Computed values

* zinc-blende boron nitride, carbon-vacancy pair (CN–VN), charge +1, spin 1/2, about Cs symmetry, nucleus: B with 3 N at 1.57 Å and 1 C at 1.62 Å, 5.28 Å from the atom with the most spin: HSE06 (remark: in a test radical the isotropic part was over 25% off the all-electron value) smallest-magnitude principal value of the ¹¹B hyperfine tensor 9.88 MHz, boron-11 HFC principal value (second largest in magnitude) 10.0 MHz, boron-11 HFC principal value (largest in magnitude) 15.3 MHz, core contribution to A_iso(¹¹B) -1.42 MHz
* reaction Ru(CH2CHCHCH2)(PhEt)* → Ru(PhEt)* + CH2CHCHCH2* on Ru(0001) precovered with 3.8 NH per nm², 1.59 nm² cell, PhEt: ethylbenzene: rev-vdW-DF2 (remark: this method missed its lab check on clean surfaces' barriers; a bond is so stretched that an adsorbate may be little more than its pieces; the barrier may be far too high, as the path may not begin at the reactant's lowest pose; DFT didn't follow the whole path) energy barrier for the surface reaction from the adsorbed initial state 0.86 eV
* hydroxylated m-ZrO2(-111) at a bridging OH coverage of 4.5 nm⁻², N atom (bonded to 2 H and C, and to Zr of the surface; donating an H bond to O) of intact adsorbed (3-aminopropyl)triethoxysilane, surface coverage 0.75 nm⁻²: r2SCAN ΔSCF on r2SCAN+rVV10 geometries (remark: not checked against measurements; a bond of the surface opens) core-level N 1s binding-energy shift (relative to N bonded to 2 H and C in gaseous APTES) -0.53 eV, initial-state part of the N 1s shift (relative to N bonded to 2 H and C in gaseous APTES) 1.14 eV, final-state (screening) part of the N 1s shift (relative to N bonded to 2 H and C in gaseous APTES) -1.67 eV
* gaseous ScCl3(AsH3), name: (arsine)trichloroscandium: G0W0@ωB97X-D3(BJ)//ωB97X-D3(BJ) (remark: not checked against measurements) ionization energy of occupied level 7, counted from the highest, degenerate levels grouped 22.4 eV, ionization energy of occupied level 8, counted from the highest, degenerate levels grouped 23.9 eV
* the aqueous cleavage of the Mo-O bond of MoO2(OH)-OMoO2OH (a cluster model of MoO3) by HF2⁻, 3 further explicit waters, etchant at 1 mol/L, a path on which the metal first binds the new group: PBE0-D3(BJ)/SMD//B3LYP-D4 (remark: this method missed its lab check; includes the metal's uptake of water; the metal may hold too few waters; forms with a further bridge, which can be much lower, were left out) complexation free energy at 25 °C (reactant complex minus separated reactants) -12.5 kJ/mol
* anatase TiO2:Bi,Ta (1 Bi and 1 Ta at Ti sites, 16-formula-unit cell), most stable of the configurations tested, unstressed, P1 space group, axes in the ideal anatase setting with a ≤ b: LDA (remark: the same calculation in PBEsol on the r2SCAN+rVV10 structure missed its lab check) high-frequency dielectric constant along a 6.68, ε_∞ along b 6.82, optical-frequency dielectric constant for E ∥ c 6.13
* Zn4SeS3 (P-43m), K on Zn's site, an ordered alloy: r2SCAN nearest-neighbour K–S distance, charge state 0 2.80 Å, K displacement from the ideal lattice site, charge state 0 0.33 Å
* wurtzite gallium(III) nitride, tin-hydrogen pair (Sn_Ga–H_i), spin state with total moment 1 μB for defect charge +1 and 0 μB for defect charge 0, metastable form of the defect at charge +1: r2SCAN + one-dimensional multiphonon theory with HSE06 coupling (remark: one charge is never the lowest (negative U); other routes probably dominate; such values missed their lab check badly, and real capture can be far faster) σ_n(T = 300 K) for direct multiphonon capture of an electron at a defect of charge +1 1.2e-14 cm²